Calculated properties

amorphous InGaZnO₄, In atom (bonded to 6 O; 3.52 Å from the defect) at an O vacancy (charge +2; the missing O was bonded to 2 In, 1 Ga and 1 Zn; nearest metals Ga at 2.2 Å, Zn at 2.4 Å, In at 2.4 Å, In at 3.0 Å and Zn at 3.4 Å) by DFT-r2SCAN (remark: such values missed their lab check, which had only other elements; a learned potential made the glass) => ¹¹⁵In nuclear quadrupole coupling constant (C_Q) -147 MHz, EFG asymmetry parameter η 0.56